DFT results

1. Ge2CO2 (space group I-4m2), two-dimensional structure, 5-layer stack: PBEsol+D3(BJ) electron affinity 5.9 eV